crystal	space group	system	functional	remark	result
gaseous AsMe2(NEtMe)	-	-	PBE0-D3(BJ)	-	shortest As-C distance (centre to ligand) 1.957 Å; longest As-C distance (centre to ligand) 1.969 Å; As-N distance (centre to ligand) 1.854 Å; intrinsic atomic orbital charge on the central As 0.68 e; Bader charge on the central As 1.11 e
uncovered (110) face of tungsten	-	surface W atom (bonded to 10 W, and to Cl of the adsorbate; level with the adsorbate-free surface's top heavy atom; one of 7 alike) beside reacted SiCl4 (split into ClSi (on W) and 3 × Cl (on W)), adsorption density 0.88 nm⁻²	r2SCAN+rVV10	other products may be lower	shortest bond length W-W 2.68 Å; longest bond length W-W 3.14 Å; bond length W-Cl (to the adsorbate) 2.53 Å
dissociative ionization of gaseous IrCl3(OH) to IrCl3⁺ + OH + 2e⁻ by electron impact	-	-	CCSD(T)//ωB97X-D3(BJ)	not checked against measurements; a ground state's spin is unsure	thermochemical threshold energy at 0 K 11.92 eV
Ti(cyclo[CCHCHCHCH])(N(CH3)2)3 adsorbed on Si-terminated C49-TiSi2(021) (axes a < c < b)	-	-	rev-vdW-DF2	-	net Bader charge on the adsorbate -1.21 e; work function change on adsorption (one adsorbate per 1.9 nm²) -1.39 eV; highest harmonic wavenumber of the adsorbate 3143 cm-1
SiO2	P3121	α-quartz-type, [0001] compressive loading, uniaxial stress conditions	r2SCAN	-	distance between the Si-O neighbours that the load stretches most (at 0% compressive strain) 1.613 Å; distance between the Si-O neighbours that the load stretches most (at 0.8% compressive strain) 1.612 Å; distance between the Si-O neighbours that the load stretches most (at 2% compressive strain) 1.612 Å; distance between the Si-O neighbours that the load stretches most (at 4% compressive strain) 1.611 Å; distance between the Si-O neighbours that the load stretches most (at 6% compressive strain) 1.610 Å; distance between the Si-O neighbours that the load stretches most (at 8% compressive strain) 1.609 Å
monoclinic HfO2, space group P21/c, with C substituted on 3.12% of the cation sublattice	-	stress-free, Hf31CO64 SQS supercell, one configuration	r2SCAN+rVV10	not checked against measurements	energy relative to the polar Pca21 phase -45.9 meV per formula unit
As–Lu pair (neutral atoms, isolated)	-	zero of energy at infinitely separated atoms, lowest electronic state obtained	scalar-relativistic CCSD(T)	not checked against measurements	interaction energy (0.6 Å apart) 1481.6 eV; interaction energy (0.7 Å apart) 811.6 eV; interaction energy (0.8 Å apart) 472.2 eV; interaction energy (0.9 Å apart) 289.2 eV; interaction energy (1 Å apart) 182.1 eV; interaction energy (1.1 Å apart) 115.8 eV
polar o-phase (Pca21) HfO2 (001) film with 12 layers of metal ions and vacuum on both sides	-	polarization along c, 1 OH⁻ adsorbed on the positive surface and 1 H⁺ on the negative surface per 26 Å² cell	r2SCAN+rVV10	not checked against measurements; sensitive to the arrangement of H	vacuum level at the polarization's positive face minus that at its negative face 0.62 eV